With HSE06, we obtain for the (110) surface of Ti4AuIn3 (P4/mmm) (10.4 Å film) (remark: doubtful: it includes the strain energy of another functional's geometry) a surface energy per unit area of 1.45 J/m².
Calculations on a (110)-oriented surface of Y2CuGa intermetallic (Fm-3m, no. 225) (12.3-Å-thick slab) with HSE06 (remark: doubtful: it includes the strain energy of another functional's geometry) yield a surface energy per unit area of 1.17 J/m².
Calculations on the (010) surface of Nb2W2Mo (Fmm2) (6.8 Å film) with PET-OMAD-S (machine-learned potential) yield a surface energy per unit area of 2.87 J/m².
Calculations on the (100) surface of La5Ir2Zn5 (C2/m) (11.5 Å film) with HSE06 (remark: doubtful: it includes the strain energy of another functional's geometry) yield a surface energy per unit area of 0.90 J/m².
Calculations on the (001) Cu2HfS2Se surface (C2/m, no. 12) (6.6-Å-thick slab) with HSE06 yield a surface energy per unit area of 0.33 J/m².
With r2SCAN, we obtain for the (111) bcc Sr surface (13.5-Å-thick slab) a surface energy per unit area of 0.46 J/m².
With MACE-MPA-0 (machine-learned potential), we obtain for the (010) surface of CuMnBiSe3 (P21/m) (7.9 Å film) (remark: not the ground state) a surface energy per unit area of 0.13 J/m².
With PET-OMAD-S (machine-learned potential), we obtain for a (101)-oriented surface of Zr4Ru intermetallic (I4/m, no. 87) (12.1-Å-thick slab) a surface energy per unit area of 2.04 J/m².
Calculations on the (001) ordered Cs0.5Li0.5I surface (P4/nmm, no. 129) (10.5-Å-thick slab) with r2SCAN+rVV10 (remark: doubtful: it includes the strain energy of another functional's geometry) yield a surface energy per unit area of 0.12 J/m².
Calculations on a (110)-oriented surface of titanium selenide TiSe (Pnma, no. 62) (9.0-Å-thick slab) with PBEsol yield a surface energy per unit area of 1.48 J/m².
Calculations on a (010)-oriented surface of scandium indium nitride ScIn2N3 (Immm, no. 71) (4.6-Å-thick slab) with LDA (remark: doubtful: it includes the strain energy of another functional's geometry) yield a surface energy per unit area of 1.09 J/m².
Calculations on the (11-20) AlGeP surface (P3m1, no. 156) (9.8-Å-thick slab) with PBEsol yield a surface energy per unit area of 1.01 J/m².
With optPBE-vdW, we obtain for a (100)-oriented surface of Nb5W2 intermetallic (I4/mmm, no. 139) (8.0-Å-thick slab) (remark: doubtful: it includes the strain energy of another functional's geometry) a surface energy per unit area of 2.90 J/m².
With HSE06, we obtain for the (100) ordered ZnSe0.4Te0.6 surface (Imm2, no. 44) (4.2-Å-thick slab) a surface energy per unit area of 0.22 J/m².
With r2SCAN, we obtain for a (110)-oriented surface of CaLaInGa intermetallic (F-43m, no. 216) (10.7-Å-thick slab) a surface energy per unit area of 0.75 J/m².
With PBEsol, we obtain for the (001) C54 TiGe2 surface (Fddd, no. 70) (6.5-Å-thick slab) a surface energy per unit area of 1.78 J/m².
Calculations on the (001) surface of ScNiP (Pnma) (10.5 Å film) with WC (remark: doubtful: it includes the strain energy of another functional's geometry) yield a surface energy per unit area of 2.35 J/m².
With HISS, we obtain for the (110) ordered Cd0.5Hg0.5S surface (I-42d, no. 122) (4.1-Å-thick slab) (remark: doubtful: it includes the strain energy of another functional's geometry) a surface energy per unit area of 0.27 J/m².
With optB86b-vdW, we obtain for a (001)-oriented surface of Ir2Rh intermetallic (Immm, no. 71) (12.1-Å-thick slab) (remark: doubtful: it includes the strain energy of another functional's geometry) a surface energy per unit area of 3.56 J/m².
Calculations on the (001) surface of NbAu2 (Cmcm) (12.0 Å film) with HSE06 (remark: doubtful: it includes the strain energy of another functional's geometry) yield a surface energy per unit area of 1.15 J/m².
Calculations on a (100)-oriented surface of yttrium iridium gallium silicide YIr2GaSi (P4/nmm, no. 129) (8.1-Å-thick slab) with r2SCAN+SOC yield a surface energy per unit area of 1.80 J/m².
With r2SCAN+D3(BJ), we obtain for a (100)-oriented surface of barium silver copper antimonide BaAgCuSb2 (P4/nmm, no. 129) (7.1-Å-thick slab) a surface energy per unit area of 0.82 J/m².
Calculations on the (11-20) Na2CdSTe surface (P3m1, no. 156) (6.8-Å-thick slab) with r2SCAN yield a surface energy per unit area of 0.41 J/m².
With PET-MAD-S 1.6 (machine-learned potential), we obtain for the (010) surface of Ag2SnSSe2 (Cmc21) (7.2 Å film) a surface energy per unit area of 0.18 J/m².